{"formula": "a single Cr adatom on Au(111)", "xc": "transition-state theory on r2SCAN+rVV10", "remark": "this method missed its lab check on barriers; only a scale, as the barrier is under 3 kT", "surface-diffusion hop rate per path, lowest-barrier direction, 25 °C [s⁻¹]": 1.8e+11, "surface-diffusion hop rate per path, lowest-barrier direction, 100 °C [s⁻¹]": 2.9e+11, "surface-diffusion hop rate per path, lowest-barrier direction, 250 °C [s⁻¹]": 5.2e+11, "surface-diffusion hop rate per path, lowest-barrier direction, 400 °C [s⁻¹]": 7.2e+11}
{"formula": "a single Ni adatom on monolayer h-BN under 3% of biaxial tension", "xc": "transition-state theory on PBEsol with r2SCAN+rVV10's prefactor", "remark": "the same calculation in r2SCAN+rVV10 missed its lab check on barriers", "surface-diffusion hop rate per path, lowest-barrier direction, 25 °C [s⁻¹]": 2.3e+07, "surface-diffusion hop rate per path, lowest-barrier direction, 100 °C [s⁻¹]": 2.4e+08, "surface-diffusion hop rate per path, lowest-barrier direction, 250 °C [s⁻¹]": 3.4e+09, "surface-diffusion hop rate per path, lowest-barrier direction, 400 °C [s⁻¹]": 1.5e+10}